With r2SCAN+rVV10 shifted to the HSE06 gap, we obtain for Cs2SrCdSb2 (space group Pmc21) a calculated absorption onset relative to the band gap of 0.16 eV, an optical absorption edge at 10 μm⁻¹ (direct transitions only) of 1.94 eV, a direct-transition absorption coefficient α(589 nm) of 13 per μm and a η_max of an ideal 0.5 μm thick solar cell (direct transitions only) of 25.3 %.
With r2SCAN+rVV10, we obtain for AgRuBrCl₆ (space group P1) a local magnetic moment on Ag of 0.10 Bohr magnetons and a local magnetic moment on Ru of 1.13 Bohr magnetons.
With DFT (r2SCAN), we obtain for palladium indium antimonide (Pd₂InSb) (space group P2₁/c) a formation energy per atom of -0.51 eV atom⁻¹.
Calculations on K₂Cu(C₂O₄)₂·4H₂O (space group P2₁/c) with r2SCAN+rVV10 yield an elastic stiffness constant C11 of 25.8 GPa, an elastic stiffness constant C12 of 21.0 GPa, an elastic stiffness constant C13 of 15.6 GPa, an elastic stiffness constant C22 of 43.7 GPa, an elastic stiffness constant C23 of 22.6 GPa and an elastic stiffness constant C33 of 61.6 GPa.
With hybrid DFT (HSE06), we obtain for palladium bismuth telluride (Pd₆Bi₂Te) (space group Immm) a calculated energy band gap of 0.00 eV.
Calculations on AmOI (space group P4/nmm) with r2SCAN+rVV10 yield a shortest Am–O bond length of 2.32 Å and a shortest Am–I bond length of 3.39 Å.
Calculations on cesium lead plutonium chloride (CsPbPuCl₆) (space group P1) with r2SCAN+rVV10 yield a local magnetic moment on Pu of 4.70 Bohr magnetons.
With DFT (r2SCAN), we obtain for gold silicide (Au₃Si) (space group Pmmn) an interband contribution to ε_2 at 0.5 eV of 56, an interband contribution to ε_2 at 0.75 eV of 59, an interband contribution to ε_2 at 1 eV of 59, an interband contribution to ε_2 at 1.25 eV of 47, an interband contribution to ε_2 at 1.5 eV of 37 and an interband contribution to ε_2 at 2 eV of 20.
With DFT (r2SCAN), we obtain for EuAuIn4 (space group Cmcm) a number of 5d electrons per europium atom in filled states of 1.7, a centroid of the occupied Eu 5d PDOS (E_F = 0) of -2.95 eV, a number of 4f electrons per europium atom in filled states of 6.9, a centroid of the occupied Eu 4f PDOS (E_F = 0) of -0.49 eV, a number of 5d electrons per gold atom in filled states of 9.5 and a centroid of the occupied Au 5d PDOS (E_F = 0) of -5.44 eV.
With r2SCAN shifted to the HSE06 gap + spin-orbit coupling, we obtain for sodium lead sulfide (Na₂Pb₃S₄) (space group C2/m) a calculated absorption onset relative to the band gap of 0.03 eV, an optical absorption edge at 10 μm⁻¹ (direct transitions only) of 2.24 eV, a direct-transition absorption coefficient α(589 nm) of 6.9 per μm and a η_max of an ideal 0.5 μm thick solar cell (direct transitions only) of 25.3 %.
With DFT (r2SCAN), we obtain for Ni5Rh2Cu (space group I4/mmm) a real permittivity ε′ at 633 nm of -18 and an Im(ε) at 633 nm of 24.
With r2SCAN shifted to the HSE06 gap, we obtain for Gd2Ge2O7 (space group P-1) a static index of refraction (electronic only) of 1.87, an ε_inf of 3.49, a n at 589 nm of 1.90, a static electronic birefringence of 0.024, a birefringence (λ = 589 nm) of 0.025 and a reciprocal dispersive power of 49. When Gd2Ge2O7 (phase not stated) is measured, the refractive index is 1.922.